We ran PBEsol on r2SCAN geometries on Li replacing W (Li_W) in W2C (tungsten carbide) (space group P-31m) (remark: not checked against measurements) and found that its solution energy (against bulk Li and bulk W) is 0.10 eV.

When BP (F-43m) with S on 3.12% of the P sites (1.3×10²¹ cm⁻³) (periodic array of neutral dopants, at the undoped r2SCAN lattice, no spin-orbit coupling) is calculated with HSE06 on r2SCAN geometries (remark: not checked against measurements), the band velocity relative to the undoped band's (corrected for the array's band folding, at the Fermi surface) is 0.96, the spectral weight kept by the unfolded band (at the Fermi surface) is 88 %, the share of the band on S (at the Fermi surface) is 5.1 % and the share of the band on the replaced atom before doping (at the Fermi surface) is 1.9 %.

When Nb migration by the vacancy mechanism in rutile GeO2 (space group P42/mnm) (path: the lowest for long-range travel along one line, on Ge's site, paired with a vacancy of Ge, charge -3) is calculated with HSE06 hybrid DFT (remark: not checked against measurements), the migration barrier is 4.25 eV.

We ran BEEF-vdW on rev-vdW-DF2 geometries on an ordered monolayer of the thiol C6HF5S (R-SH → RS* + H*, R = pentafluorophenyl, H* on a surface anion) on clean (001) surface of monoclinic WO3 (remark: this kind of calculation missed its lab check; at one density or more, protons moved, so the layer isn't quite the equation's product) and found that its packing density with the lowest energy per molecule (out of 1.84 and 3.69) is 3.69 molecules/nm².

When the reaction AsH3(g) → AsH2* + H* (dissociative adsorption; AsH2 goes to the As atom and H to the Si atom) at the two atoms of one dimer (bare Si and bare As) on clean Si(001)-2×1 (2.36 nm² cell) is calculated with RPBE//r2SCAN+rVV10 (remark: not checked against measurements; the adsorbed state is at another site), the adsorption energy before reaction (negative if bound) is -0.44 eV.

When a Zn atom (bonded to 5 O at 1.98 to 2.25 Å) in amorphous In-Ga-Zn oxide (In:Ga:Zn = 2:1:2) (defect-free, quenched sample 6) is calculated with LAK on r2SCAN geometries (remark: such values missed their lab check; a learned potential made the glass), the quadrupole coupling C_Q of ⁶⁷Zn is 15.2 MHz.

We ran r2SCAN+rVV10 + harmonic transition-state theory on rescaled r2SCAN geometries and vibrations on P_i diffusion in TaN (tantalum nitride) (space group P-6m2) (direction of highest diffusivity, parallel to the (001) plane, at equilibrium P replaces one N and pushes it off its site) (remark: not checked against measurements; the small cell strains the interstitial, raising its energy; the small cell strains the saddle, raising its energy; a lower path may have been missed; most of the impurity would be trapped at vacancies, so a measured diffusivity would be lower) and found that its log10 of the diffusivity in m²/s (100 °C) is -58.4, its log10 of the diffusivity in m²/s (400 °C) is -35.2, its log10 of the diffusivity in m²/s (800 °C) is -24.6, its activation energy of diffusion (Arrhenius slope at 400 °C) is 3.84 eV and its log10 of the diffusion prefactor D0 in m²/s (400 °C) is -6.5.

We ran rev-vdW-DF2 on NH3* → NH2* + H* on Rh(211) at a MeCp precoverage of 1.7 nm⁻² (1.78 nm² surface supercell) (remark: this method missed its lab check on clean surfaces' barriers; the layer has a lower arrangement that the search missed; any barrier to entering the layer is left out) and found that its energy of the transition state relative to the gas-phase reactant is -0.03 eV.